Computed values

- GaAlAsSb [R3m, No. 160]: DFT (LDA) K_0 64 GPa
- Ba2Sr3Ta2Nb2O15 [P3m1, No. 156]: vdW-DF hole effective mass m_h* harmonically averaged over directions 1.473 m0
- barium strontium tantalum oxide Ba3SrTa2O9 [P-3m1, No. 164], neutral tantalum vacancy defect, 30-atom cell: DFT (LDA) (remark: doubtful) highest spin moment of any atom 0.697 μ_B
- ordered K2Se0.5Te0.5 [R-3m, No. 166]: DFT-PBEsol cell parameter a 5.539 Å, lattice constant c 27.12 Å, calculated density 2.510 g/cc, average nearest-neighbor distance 3.327 Å, minimum interatomic distance 3.272 Å
- wurtzite boron phosphide, (10-10) facet, 11.0 Å film: SCAN IP 5.23 eV
- Li-Mg compound Li4Mg [C2/m, No. 12], (100) facet, 13.7 Å film: DFT-PBEsol workfunction 3.15 eV
- In2AsP [P-4m2]: DFT-PBE calculated density 4.969 g/cc, average nearest-neighbor distance 2.616 Å, mean interatomic distance between phosphorus and its 4 nearest neighbouring atoms 2.601 Å, mean interatomic distance between arsenic and its 4 nearest neighbouring atoms 2.661 Å
- chalcopyrite copper gallium diselenide [I-42d, No. 122], (110) facet, 7.9 Å film: SevenNet-l3i5 (machine-learned potential) γ_surf 0.35 J/m²
- tetragonal Bi2Pd, two-dimensional crystal, 1 layer: PBE+D3(BJ) D(E) averaged from about 0.2 eV below to about 0.2 eV above E_F 0.400 states/eV per atom
- MgCdZn2Se2S2 [Cm, No. 8]: PBE0 calculated band-gap energy 3.45 eV
- C54 titanium disilicide, (001) facet, 6.4 Å film: DFT (LDA) (remark: doubtful: it includes the strain energy of another functional's geometry) γ_surf 2.28 J/m²
- disilicon dinitride oxide [Cmc21, No. 36], (010) facet, 11.0 Å film: DFT (LDA) γ_surf 2.36 J/m²
- Pt-Ni-Ga compound PtNiGa2 [P4/mmm, No. 123], (110) facet, 8.5 Å film: MACE-MPA-0 (machine-learned potential) γ_surf 0.59 J/m²
- ordered Mg0.8Zn0.2O [C2/m, No. 12], (100) facet, 12.9 Å film: DFT-PBEsol E_vac − E_CBM 4.06 eV
- gallium phosphate [I-4, No. 82], (100) facet, 7.4 Å film: HSE06@PBE IP 9.93 eV
- BiSbSeTe2 [R3m]: PET-OMat-S+D3(BJ) (machine-learned potential) softest optical mode frequency at q = 0 (negative if unstable) 46.10 1/cm
- tungsten titanium oxide WTiO4 [Imm2, No. 44], (100) facet, 4.0 Å film: DFT (r2SCAN) (remark: doubtful: it includes the strain energy of another functional's geometry) γ_surf 0.59 J/m²
- thorium germanide Th3Ge2 [P4/mbm, No. 127], (101) facet, 3.6 Å film: DFT (r2SCAN) workfunction 3.50 eV
- ZrScAg3Hg3 [Pm]: r2SCAN+D3(BJ) D(E) averaged from about 0.4 eV below to about 0.4 eV above E_F 0.570 states/eV per atom
- hexagonal Laves phase CaMg2: WC D(E) averaged from about 0.4 eV below to about 0.4 eV above E_F 0.658 states/eV per atom
- indium gallium aluminum nitride InGaAlN3 [Cm, No. 8], (010) facet, 8.1 Å film: DFT-PBEsol calculated direct band gap 1.245 eV
- lithium tantalum niobium oxide Li2TaNbO6 [R3, No. 146], neutral tantalum vacancy defect, 40-atom cell, from the pure elements: DFT-PBEsol formation energy E_f 16.98 eV
- strontium barium niobium oxide SrBaNb2O6 [Fm-3m, No. 225], neutral strontium self-interstitial, 30-atom cell, from the pure elements: SevenNet-l3i5 (machine-learned potential) formation energy E_f 5.25 eV
- scandium indium gallium nitride ScIn2GaN4 [P3m1, No. 156], neutral indium antisite on the gallium site, 32-atom cell, from the pure elements: DFT-PBEsol formation energy E_f 0.69 eV
- InGaSSe [R3m, No. 160], two-dimensional crystal, 1 layer: PBE+D3(BJ) E_vac − E_CBM 4.50 eV
- L10 CoPt, (101) facet, 6.5 Å film: DFT-PBE calculated band-gap energy 0.00 eV; vs measured: bulk CoPt (phase not stated): band gap 0 eV (metallic, no gap)
- HfTiGeSi3 [C2, No. 5], (100) facet, 6.5 Å film: MACE-MPA-0 (machine-learned potential) γ_surf 1.55 J/m²
- HfTiO4 [Pmc21], (110) surface, 10.7 Å film: DFT-PBEsol γ_surf 0.51 J/m²
- BiSbI6 [R3, No. 146], two-dimensional crystal, 1 layer: HSE06@PBE IP 6.59 eV
- inverse perovskite Ca3PbO, cadmium incorporated on the lead sublattice, 1 in 8: BLYP highest spin moment of any atom 0.000 μ_B
- Nb2MoN3 [Cmcm], neutral C interstitial, 36-atom cell: DFT (r2SCAN) D(E) averaged from about 0.4 eV below to about 0.4 eV above E_F 0.288 states/eV per atom
- CaAsTe3 [R-3, No. 148], two-dimensional crystal, 1 layer: DFT (LDA) E_vac − E_CBM 5.08 eV